Calculated properties

InGaAl2N4 (space group Cm) by vdW-DF-C09 (remark: doubtful: it includes the strain energy of another functional's geometry) -> formation energy -1.03 eV/atom
KMnF2Cl2 (space group P4/mmm) by PBEsol -> formation energy -1.98 eV/atom
CaIn₂Pt (space group Cmcm) by r2SCAN+SOC (remark: doubtful: it includes the strain energy of another functional's geometry) -> formation energy -0.81 eV/atom
CrSiY (space group P4/nmm) by r2SCAN (remark: not the ground state; doubtful) -> formation energy -0.34 eV/atom